We ran r2SCAN+rVV10 shifted to the HSE06 gap on SrMg₂Bi₂ (P-3m1, No. 164) and found that its no(589 nm) is 4.09 and its refractive index n in the crystallographic c direction at λ = 589 nm is 4.11.

When Ni₂P₂Se₃S₃ (P1, No. 1) is calculated with r2SCAN+rVV10, the hole effective mass mh* at 6° to the [10−1] axis is 1.8 m_0, the effective mass of holes at 6° to the ac-plane normal is 3.0 m_0 and the hole effective mass mh* at 7° to the [101] axis is 5.5 m_0.

When Ra₅HO₄ (C2/m, No. 12) is calculated with r²SCAN, the lightness in the CIE L*a*b* color space is 28, the color coordinate a* is -5, the CIELAB b* (+ yellow, − blue) is -13 and the CIELAB chroma C* is 14.

When VCoRhIr (Pmmm, No. 47) is calculated with r²SCAN, the second-order elastic constant C44 is 222 GPa, the second-order elastic constant C55 is 184 GPa and the second-order elastic constant C66 is 188 GPa.

We ran r²SCAN on NbAuZn2 (P4/mmm) and found that its Nb-site Vzz is 7.20 ×10²¹ V/m², its electric field gradient asymmetry η at the niobium nucleus is 0.00, its magnitude of the Nb quadrupole coupling constant is 55.7 MHz, its position of the highest-frequency peak in the niobium NQR spectrum is 9.29 MHz, its Zn-site Vzz is -2.07 ×10²¹ V/m² and its electric field gradient asymmetry η at the zinc nucleus is 0.00.

We ran r²SCAN on BaPd₄Ag₈ (I4/mmm, No. 139) and found that its small-sphere absorption in water over the 400–700 nm range is 26 μm²/μm³ and its small-sphere absorption in water over the 700–1350 nm range is 5.7 μm²/μm³.

We ran r2SCAN+rVV10 on C₃₂H₂₆O₆ (P-1, No. 2) and found that its per-atom electron population of the occupied C(2p) states is 2.7, its occupied C 2p band centre relative to the VBM is -5.08 eV, its per-atom electron population of the occupied H(1s) states is 0.7, its occupied H 1s band centre relative to the VBM is -5.57 eV, its per-atom electron population of the occupied O(2p) states is 4.3 and its occupied O 2p band centre relative to the VBM is -4.15 eV.

When CaLa₅Zn₆ (Cmmm, No. 65) is calculated with r²SCAN, the per-atom electron population of the occupied La(5d) states is 2.8, the barycentre of the filled part of the La 5d band referenced to the Fermi energy is -1.59 eV, the per-atom electron population of the occupied La(4f) states is 0.2, the barycentre of the filled part of the La 4f band referenced to the Fermi energy is -0.92 eV, the per-atom electron population of the occupied Zn(3d) states is 9.9 and the barycentre of the filled part of the Zn 3d band referenced to the Fermi energy is -7.20 eV.

When BaAu₂Al₃ (C2/m, No. 12) is calculated with r²SCAN, the formation energy is -0.57 eV per atom.

We ran HSE on Sr₂OsN₂ (C2/m, No. 12) and found that its computed Eg^dir is 0.39 eV, its computed Eg (with SOC) is 0.23 eV and its computed min. direct gap (incl. SOC) is 0.42 eV.

When Sr₂Pd₄Sn₃Si (P-4m2, No. 115) is calculated with r²SCAN, the reflectivity (450 nm) is 50 %, the reflectivity (550 nm) is 66 %, the reflectivity (633 nm) is 72 % and the reflectivity (650 nm) is 73 %.

When Sc₂InGe (P2₁/m, No. 11) is calculated with r²SCAN, the mean interband ε″ (800–2500 nm) is 21.

We ran r2SCAN+rVV10 on GdDyBr₆ (C2, No. 5) and found that its total magnetic moment without the Dy 4f contribution is 7 μB per formula unit and its net magnetisation with the 4f moments on Dy omitted is 0.29 T.

When Sc₃NiIr₂Sn₃ (P-62m, No. 189) is calculated with r²SCAN, the reflection dip wavelength λ_dip is 530 nm and the reflectance at the dip is 45 %.

When Li₂CuBrCl₂ (Cmc2₁, No. 36) is calculated with r2SCAN with spin–orbit coupling, the VB spin splitting is 10 meV and the conduction-band spin splitting Δc is 0.00 meV.

We ran r2SCAN+U on In2CrF5 (P-1) and found that its modulus of rigidity (G) is 8.5 GPa, its Young's modulus E is 20.9 GPa, its ν is 0.23, its density is 4.73 g/cm3, its bulk modulus is 4.2 GPa and its AU is 16.